Calculated properties

Calculations on PtNiTa$_{10}$ (C2/m, No. 12) with DFT (r2SCAN) (remark: doubtful: the cell and its end members may not have kept one structure) yield a ΔH$_{mix}$ relative to Ta$_5$Pt (Cmmm) and Ta$_5$Ni (Cmmm) of -0.601 meV/atom.